First-principles data

Q: What does DFT (PBEsol) give for an atomically thin sheet of carbon (remark: doubtful)?
A: The work function is 4.3 eV.